Simulation summary

Calculations on Sb_i in amorphous InGaZnO$_4$ (net charge +5, Fermi energy at midgap, cell average over ground-state sites) with HSE06 on r2SCAN geometries (remark: not checked against measurements; a learned potential made the glass) yield a solution energy relative to an isolated Sb atom of -5.46 eV.
With DFT (r2SCAN), we obtain for the antiphase boundary on (110) in GaAs [F-43m] (after sliding sideways from the ideal structure, under 2% tensile biaxial strain in the plane) a dilatation normal to the fault plane of 0.045 Å.
Calculations on nitrogen at an interstitial site in monoclinic HfO$_2$ [#14] (spin magnetic moments of 0 and 1 μB in charge states -1 and -2, respectively) with DFT (r2SCAN) (remark: one charge is never the lowest (negative U); one vibration describes it poorly; from an extrapolated curve; such values missed their lab check) yield a Huang-Rhys parameter for charge state -2, from the relaxed geometry of charge state -1 of 100.
Calculations on the reaction MoO2(NH)Cl* → MoO2NCl* + H* on Mo/N-terminated β-Mo2N(001) with RPBE//rev-vdW-DF2 (remark: this method puts whole depositions too far uphill; the program warned about an electronic state) yield a ΔE of reaction with adsorbates at infinite separation of 0.36 eV.